Calculated properties

At the DFT-HSE06 level, a nearest-neighbor Ge_{Si}–V_{N} pair in β-silicon nitride (ground-state structure at each charge state q) (remark: not checked against measurements) shows a lowest principal value of the elastic dipole tensor for q = +1, E_F = E_VBM (positive = expansive) of -8.5 eV, a second-largest principal value of the elastic dipole tensor P_ij at q = +1 with the Fermi level at the valence band edge (positive sign for expansion) of 1.1 eV and a maximum principal elastic dipole, charge +1, E_F − E_VBM = 0 (positive for expansion) of 15.0 eV.

At the r²SCAN ΔSCF on HSE06 geometries level, an In atom (bonded to 2 O at 2.14 to 2.21 Å and 2 As at 2.57 to 2.61 Å; 3.1 Å from the defect's centre; 0.6 Å into the In0.5Ga0.5As from the interface) at an O vacancy (charge 0; at the interface) in a stack of cation-terminated In0.5Ga0.5As(001)/Al2O3 heterostructure (remark: atoms' shifts narrowly missed their lab check; one small model of the interface; the alloy is an ordered stand-in; includes a wider rearrangement of the stack; its carriers may lie in a trap of the stack's own; atoms move off their sites) shows an In 3d chemical shift relative to the same atom in the absence of the defect of 0.24 eV.

According to LC-ωPBE-D3(BJ)/SMD//B3LYP-D4, the aqueous cleavage of the Si-O bond of Si(OH)2-O in the ring Si(OH)2O(SiH2O) (a cluster model of strained SiO2) by F⁻ with NH4⁺ (reactants plus 3 explicit H2O, preformed etchant complex conc. 1 M, associative mechanism) (remark: this method missed its lab check; the change with temperature is unreliable) has a log10 of the reaction rate per bond in 1/s from the Eyring equation at 80 °C with the preassociated etchant complex at 1 M of 7.6.

According to transition-state theory on HSE06-D3(BJ)//r²SCAN+rVV10, the reaction Si3H8(g) → Si3H7* + H* (dissociative adsorption) at neighbouring atoms of two dimers in one row (bare Si and bare Si) on otherwise H-covered Si(001)-2×1 (2.36 nm² cell) (remark: r2SCAN+rVV10 missed its lab check on barriers) has a log10 of the rate constant in s⁻¹ from the adsorbed state at 1000 °C of 11.7.

At the r²SCAN ΔSCF on r²SCAN+rVV10 geometries level, an O atom (in C3H7O; bonded to C, and to Hf of the surface; accepting an H bond from O) of reacted iPrOH (split into C3H7O (on Hf) and H (on O)) on clean m-HfO2(001) (adsorption density 0.95 nm⁻²) (remark: not checked against measurements; the surface is metastable, as it has a lower form; other products may be lower) shows an O 1s binding energy shift referenced to the O bonded to H and C in gas-phase isopropyl alcohol of -1.85 eV, an initial-state part of the O 1s shift (relative to O bonded to H and C in gaseous iPrOH) of 0.73 eV and a final-state (screening) part of the O 1s shift (relative to O bonded to H and C in gaseous iPrOH) of -2.58 eV.

At the LAK + Landauer transport level, P_Co at the Σ3 (112)[1-10] STGB in fluorite-type CoSi2 (solute coverage of 2.89 nm⁻²) (remark: the same calculation in r2SCAN missed its lab check on pure metals' clean boundaries; the solute changed the boundary's structure; may not be converged) shows a solute-induced increase in specific grain boundary resistance of 0.41 fΩ m², an ASR (area-specific resistance) of 2.21 fΩ m², a ⟨R⟩, average electron reflection probability of 64.1 % and a Landauer conductance per unit cross-sectional area of 0.2900 ×10¹⁵ S/m².

At the PBE0-D3(BJ)/SMD//B3LYP-D4 with 12 explicit outer waters level, the formation of [Co(C2H3N3)2(H2O)4]³⁺ from [Co(C2H3N3)(H2O)5]³⁺ and C2H3N3 in water with loss of H2O (ligand, in any protonation state: 1,2,4-triazole) (remark: the same calculation in ωB97M-V/SMD missed its lab check; the method's mean absolute error on like measurements is 3.3 log units) shows a log10 of the stability constant at 25 °C of 6.6.

According to DFT-r2SCAN, an O atom (bonded to 2 Ga and 1 Zn; 3.86 Å from the defect) at interstitial H (charge -1; as a hydroxyl; nearest metals Zn at 2.5 Å, Zn at 2.5 Å, Zn at 3.3 Å, Zn at 3.4 Å and Zn at 3.6 Å) in a-GaZnO (Ga:Zn = 1:5) (remark: such values missed their lab check; a learned potential made the glass; it may ionize in a larger cell; metals trap two of the electrons, and in HSE06 such forms are almost never as stable as charge +1) has a C_Q(¹⁷O) of 4.31 MHz and a η (EFG) of 0.88.

According to r²SCAN+rVV10, the O interstitial near the amorphous HfO2/monolayer WS2 interface (z = 3.7 Å into a-HfO2 (z = 0 at interface 2), nearest bonded atoms 2 Hf at q = 0 and 4 Hf at q = -2) (remark: one site in one model; shallow levels aren't counted; includes a wider rearrangement of the stack; the defect moves or rebonds away from this site; its depth differs with its charge) has a stable charge state with the Fermi level at the VBM of monolayer WS2 of 0.00 e and an equilibrium charge state (E_F at the 1L-WS2 CBM) of -2 e.

According to rev-vdW-DF2 on r²SCAN+rVV10 geometries, the reaction Sn-O + NH3 → Sn-NH2 + H-O of one molecule with one Sn-O bond in non-crystalline ZnSnO3 (for cleavage of one typical Sn–O bond of length 2.06 Å, Sn center bound to 6 O, departing O bound to 2 Zn and 2 Sn, angles at O of 91°, 98° and 104° to the bond) (remark: barely checked against measurements; a learned potential made the glass; other bonds change too; probably about 0.2 eV too low, to judge by coupled cluster on molecules; the search is unsure in glasses with a metal; includes the molecule's move from another atom, where it may react more easily; the attacked bond doesn't fully break) has a reaction barrier measured from the molecule's most stable state beside the bond of 0.63 eV.

According to rev-vdW-DF2, the surface dissociation step RuH2(PF3)2* + * → RuH(PF3)2* + H* on Al/Ru-terminated RuAl(110) (remark: this method missed its lab check; a bond is so stretched that an adsorbate may be little more than its pieces; a ligand is bound by another atom than usual) has an activation barrier relative to the adsorbed reactant of 0.30 eV.

At the r²SCAN on r²SCAN+rVV10 geometries level, intact adsorbed HCOOH on bare β-Ga2O3(010) (coverage 0.73 per nm²) (remark: the surface is metastable, as it has a lower form; at best metastable, as a reacted form is lower; a bond of the surface opens) shows an adsorbate-induced vacuum level shift relative to the adsorbate-free surface of 0.05 eV.

According to HSE06 ΔSCF on r²SCAN+rVV10 geometries, a surface O atom (bonded to H and Al, and to Ta of the adsorbate; donating 2 H bonds to O; 0.3 Å above the adsorbate-free surface's top heavy atom) beside intact adsorbed Ta(OEt)5 on hydroxyl-covered (0001) face of alpha-Al2O3 bearing 15.3 bridged OH groups per square nanometre (adsorption density 0.73 nm⁻²) (remark: its lab check passed, but had no case like this) has an O 1s BE (vs. E_vac of the adsorbate-free surface, one-point calibration to experiment) of 536.05 eV and an O 1s core-level shift with respect to the substrate line of 1.90 eV.

According to RPBE//rev-vdW-DF2, the reaction Ti(CH3CH(CH3)O)4(g) + 2 Al(N(CH3)2)3(g) → TiAl(s) + AlH(N(CH3)2)2(g) + 4 CH3CHCH2(g) + 4 HCN(g) + 4 CO(g) + 23/2 H2(g) (remark: this method missed its lab check, putting depositions too far uphill) has a reaction energy (electronic) of 19.91 eV, a Gibbs free energy change at 200 °C for gaseous reactants and products each at 1 bar of 1.76 eV, a Gibbs free energy change at 300 °C for gaseous reactants and products each at 1 bar of -1.32 eV and a Gibbs free energy change at 400 °C for gaseous reactants and products each at 1 bar of -4.42 eV.

According to r²SCAN with half a core hole, an O atom (neighbours Ga at 1.86 Å (which has 4 O), Ga at 1.86 Å (4 O), Ga at 1.89 Å (4 O)) in a-GaZnO (Ga:Zn = 1:1) (quenched sample no. 1, free of defects, convolved with a 1 eV broadening function, energies calibrated on the observed peak of ZnO) (remark: such values missed their lab check; a learned potential made the glass) has a X-ray absorption onset E_onset at the O K edge (0.25 Mb criterion) of 533.46 eV, a center of mass of the O K-edge XAS spectrum between 528 and 548 eV of 539.54 eV, an E_peak (O K-edge XAS, peak 1 of 2) of 538.6 eV and a hν at the 2nd of 2 O K-edge absorption maxima of 543.9 eV.

At the harmonic transition-state theory on r²SCAN+rVV10//rev-vdW-DF2 level, the reaction Ru(C6H6)(tmm)* → Ru(tmm)* + C6H6* on Ru(0001) precovered with 7.5 CO per nm² (1.59 nm² cell, tmm: trimethylenemethane) (remark: the same calculation in rev-vdW-DF2 missed its lab check on clean surfaces' barriers; any barrier to entering the layer is left out; DFT didn't follow the whole path; may be too fast, as any rise to the separated fragments isn't counted) shows a base-10 logarithm of the reaction probability per incident gas molecule at 300 °C, if not blocked by the layer of 0.0.

According to rev-vdW-DF2, the band of the O-H stretch of hydrogen-bonded OH bonded to Ti (the lower in wavenumber of 2 such; 2 modes per cell) on hydroxylated TiO2 (anatase) (001), terminal OH density 4.7/nm² (cell area 1.3 nm²) (remark: the real surface's full reconstruction is left out) has a bond length averaged over the stretching bonds of 1.016 Å.

According to DFT-r2SCAN, N at the Σ3 (112)[1-10] symmetric tilt grain boundary of bcc Ta (areal solute density 1/0.80 nm⁻²) (remark: only its sign was checked against measurements; the host has moments that may be an artifact) has a free-surface minus interface segregation energy per solute atom (Rice-Wang, negative = embrittling), with the most stable site on either fracture surface of 0.07 eV and a Δ(2γ_int), solute at its most stable site on either fracture surface of 0.01 J m⁻².

According to PBEsol with a finer k-mesh on r²SCAN+rVV10 geometries, a shorted capacitor of polar (Pca21) ZrO2 (001) between V-ended VN(111) electrodes (8 cation planes thick, rock-salt VN strained to fit the film, abrupt single-domain model, polarization counted from cubic fluorite) (remark: the same calculation in r2SCAN+rVV10 missed its lab check; the electrode is strained by up to 5.0%; includes any change in the interface's bonding) has a ΔΦ_B for electrons (P away from electrode − P toward electrode) of -0.37 eV.

According to TASK on r²SCAN+rVV10 geometries, 2H-MoSe2 (P63/mmc) with P on 1.56% of the Se sites (5.0×10²⁰ cm⁻³) (bulk layered crystal, periodic array of neutral dopants, at the undoped r2SCAN+rVV10 lattice, no spin-orbit coupling) (remark: not checked against measurements) has a ΔE_VBM (doped − undoped, lowest sublevel, minority spin) of -0.518 eV, a spectral weight of the lowest minority-spin level formed by the splitting of the top of the valence band of 10 %, an energy shift on doping of the second-lowest component of the split valence band maximum in the minority-spin channel of 0.099 eV and a minority-spin spectral weight carried by the second-lowest level arising from the splitting of the valence band maximum (VBM) of 90 %.

At the HISS level, a nearest-neighbor C_{O}–K_{i} pair in alpha-quartz silicon dioxide in P3221, trigonal (spin magnetic moments of 1 and 0 μB in charge states 0 and -1, respectively) (remark: such values missed their lab check) shows a free-to-bound emission linewidth at 0 K (electron capture in charge state 0) of 0.70 eV and a PL FWHM (0 K, hole capture, initial charge -1) of 0.71 eV.

At the LDA on r²SCAN+rVV10 geometries level, a freestanding (100)-oriented Hf0.5Zr0.5O2 thin film 6 cation layers thick, cut from the ferroelectric orthorhombic Pca2_1 phase (polar axis c, Hf and Zr in alternate planes, 1×2 cell, bare, doped with 1 Y for Hf and 1 interstitial H per 51 Å² cell, dopants in the outermost cation layer at the face with the lower vacuum level before doping) (remark: not checked against measurements; the doped film is only metastable) shows an Y solution energy with bixbyite Y2O3 and H2O as sources and monoclinic HfO2 as sink of -1.627 eV per Y and a change in the vacuum-level step ΔE_vac due to doping (high-E_vac minus low-E_vac surface, labeled before doping) of 1.23 eV.

According to DFT-r2SCAN, an O atom (bonded to 1 In and 2 Ga; 3.94 Å from the defect) at interstitial H (charge -1; as H on metal; nearest metals In at 1.9 Å, In at 2.0 Å, Ga at 3.2 Å, Ga at 3.2 Å and In at 3.5 Å) in amorphous In-Ga oxide (In:Ga = 1:2) (remark: such values missed their lab check; a learned potential made the glass; usually not the lowest form at this charge; includes a lasting rearrangement of the glass) has a C_Q(¹⁷O) of 5.03 MHz and a η (EFG) of 0.12.

According to r²SCAN-D4//ωB97X-D3(BJ), the gas-phase ligand exchange Pt(CH3)3Cp + Zn(C2H5)2 → Pt(C2H5)(CH3)2Cp + Zn(C2H5)(CH3) (remark: not checked against measurements; DFT didn't confirm the whole path; part of the path wasn't followed, so the barrier may be higher) has an enthalpy of the singlet transition state for step 2 of 2 relative to the separated reactants at 298 K of 83.8 kJ mol⁻¹.